DFT results

| crystal | case | method | remark | energy of the molecule beside the bond before it reacts (relative to the free gas and the empty glass) [eV] |
|---|---|---|---|---|
| methylated silica glass (SiCOH) with three Si atoms for every two methyl groups (simulation cell Si$_{27}$C$_{18}$O$_{45}$H$_{54}$) | reaction Si-CH3 + NH3 → Si-NH2 + CH4 of one molecule with one Si-CH3 bond, for one 1.83 Å Si–C bond selected for low transition-state energy, attacked Si coordinated by 3 O and 1 C, leaving C by 3 H and 1 Si, at 110°, 110° and 112° to the breaking bond | rev-vdW-DF2 on r2SCAN+rVV10 geometries | not checked against measurements; the glass is a bond-switching model | 0.34 |
| non-crystalline SiCN hydrogenated to 39 at.% H (cell formula Si$_{36}$N$_{22}$C$_{28}$H$_{54}$) | reaction Si-H + HF → Si-F + H2 of one molecule with one Si-H bond, one representative bond, length 1.49 Å, reacting Si center with 1 H and 3 C neighbors, departing H with 1 Si | r2SCAN on r2SCAN+rVV10 geometries | not checked against measurements; the glass is a bond-switching model | -0.29 |
| hydrogenated amorphous silicon nitride (SiN:H) with 20% H (modelled as Si44N62H26) | reaction Si-N + H2O → Si-OH + H-N of one molecule with one Si-N bond, at one 1.76 Å bond picked as typical, with the attacked Si bonded to 4 N, and the leaving N to 3 Si at angles of 120° and 122° to the bond | rev-vdW-DF2 on r2SCAN+rVV10 geometries | not checked against measurements; the glass is a bond-switching model | -0.20 |
| non-crystalline TiO$_{2}$ | reaction Ti-O + HF → Ti-F + H-O of one molecule with one Ti-O bond, local geometry of one bond selected for a low transition state: length 1.88 Å, Ti–O–Ti angles involving it 94° and 131°, 6 O nearest neighbours at the attacked Ti, 3 Ti at the leaving O | PBE0-D3(BJ) on r2SCAN+rVV10 geometries | not checked against measurements; a learned potential made the glass; the search is unsure in glasses with a metal | -0.26 |
| hydrogenated amorphous Si network (H$_{12}$Si$_{108}$) in which 10% of the atoms are H | reaction Si-H + HF → Si-F + H2 of one molecule with one Si-H bond, at one 1.49 Å bond picked for a low transition state, with the attacked Si bonded to H at 1.49, H at 1.49, Si at 2.30 and Si at 2.30 Å, and the leaving H to Si at 1.49 Å, the 1st of 2 such | r2SCAN on r2SCAN+rVV10 geometries | not checked against measurements; a learned potential made the glass; some cells of the glass have a lower form | -0.27 |
| amorphous SiC:H with a hydrogen content of 42 at.% (simulation cell Si$_{40}$C$_{44}$H$_{60}$) | reaction Si-CH3 + H2O → Si-OH + CH4 of one molecule with one Si-CH3 bond, at one representative 1.88 Å Si–C bond, attacked Si coordinated by 1 H and 3 C, leaving C by 3 H and 1 Si at 109°, 111° and 115° to that bond | r2SCAN on r2SCAN+rVV10 geometries | not checked against measurements; the glass is a bond-switching model | 0.21 |
| B/P co-doped amorphous silica (3 B and 2 P per 14 Si, Si$_{28}$B$_{6}$P$_{4}$O$_{75}$ supercell) | reaction Si-O + HF → Si-F + H-O of one molecule with one Si-O bond, for one 1.6 Å Si–O bond chosen for its low-energy transition state, attacked Si coordinated by 4 O, leaving O by 2 Si, Si–O–Si angle 138° | PBE0-D3(BJ) on r2SCAN+rVV10 geometries | not checked against measurements; the glass is a bond-switching model | -0.26 |
| OSG network (SiCOH) of composition Si$_{30}$C$_{10}$O$_{55}$H$_{30}$ with a third as many CH3 groups as silicon atoms | reaction Si-CH3 + NH3 → Si-NH2 + CH4 of one molecule with one Si-CH3 bond, one bond chosen as representative, 1.83 Å long, coordination 3 O + 1 C at the attacked Si and 3 H + 1 Si at the leaving C, angles to the bond at that C 109°, 111°, 112° | r2SCAN+rVV10 | not checked against measurements; the glass is a bond-switching model | -0.41 |
| standard-density a-SiO$_{2}$ network prepared by the bond-switch technique | reaction Si-O + HF → Si-F + H-O of one molecule with one Si-O bond, for one 1.62 Å Si–O bond chosen for its low-energy transition state, attacked Si coordinated by 4 O, leaving O by 2 Si, Si–O–Si angle 122° | r2SCAN+rVV10 | not checked against measurements; the glass is a bond-switching model | -0.52 |
| amorphous phosphosilicate with a 1:8 phosphorus-to-silicon atom ratio (represented by Si$_{32}$P$_{4}$O$_{74}$) | reaction Si-O + HBr → Si-Br + H-O of one molecule with one Si-O bond, at a typical Si–O–Si linkage of 158°, breaking bond 1.61 Å, target Si bonded to 4 O, leaving O to 2 Si | r2SCAN on r2SCAN+rVV10 geometries | not checked against measurements; the glass is a bond-switching model | 0.15 |
| fluorinated silicate glass (SiOF) containing 7 at.% F (Si$_{36}$F$_{8}$O$_{68}$ cell) | reaction Si-F + HCl → Si-Cl + HF of one molecule with one Si-F bond, one 1.58 Å bond chosen for a low-energy saddle point, first shell of the attacked Si: F at 1.58 Å and O at 1.61, 1.61 and 1.61 Å, first shell of the leaving F: 1 Si | r2SCAN on r2SCAN+rVV10 geometries | not checked against measurements; the glass is a bond-switching model | -0.17 |
| a-SiO$_{2}$ (1 OH per 6 Si, Si$_{36}$O$_{75}$H$_{6}$ supercell) | reaction Si-OH + H2O → Si-OH + H2O of one molecule with one Si-OH bond, at a representative 1.61 Å Si–O bond, with the attacked Si coordinated by 4 O, and the leaving O by 1 H and 1 Si at 127° to that bond | PBE0-D3(BJ) on r2SCAN+rVV10 geometries | not checked against measurements; the glass is a bond-switching model | -0.48 |